With DFT-HSE06, we obtain for the •C≡Si3 defect near the interface of SiO$_{2}$ on polar-face 4H-SiC in model 4 (distance from interface 2 1.0 Å, within 4H-SiC, (000-1) C-face in contact with SiO$_{2}$) (remark: one site in one model; this method failed its lab check) a vertical level above valence band of 4H-SiC (charge 0 to -1) of 2.26 eV, a relaxation energy after the vertical transition (charge 0 to -1) of 0.59 eV, a vertical level above valence band of 4H-SiC (charge -1 to 0) of 1.08 eV, a relaxation energy after the vertical transition (charge -1 to 0) of 0.59 eV and a mass-weighted displacement ΔQ between the charge states (0/-1) of 1.3 amu^½ Å.